| compound | space group | method | result |
|---|---|---|---|
| BaIn2Te2S2 | Cccm | r2SCAN+rVV10 | volume 33.3 Å³ per atom |
| CuTi₄S₈ | F4̄3m | r2SCAN | plasma energy 2.1 eV; root mean square Fermi speed 0.27 ×10⁶ m/s; states of both spins at Fermi level 0.44 per eV per atom; electron phonon coupling lambda 0.50; transport electron phonon coupling 0.53; phonon energy below which half of the transport coupling lies 24 meV |